{"compound": "CsPt8Si8", "space_group": "C2/m", "method": "r2SCAN", "magnetic moment [μB/atom]": 0.00}
{"compound": "Ti2P3", "space_group": "R-3m", "method": "r2SCAN", "formation energy [eV/atom]": -0.94}
{"compound": "Ti3O3N2", "space_group": "Cmc21", "method": "HSE06", "formation energy [eV/atom]": -2.51}
{"compound": "KGaSe2 (1 1 0) surface", "space_group": "I-4m2", "method": "r2SCAN+rVV10", "remark": "may be polar", "surface energy [J/m2]": 0.95}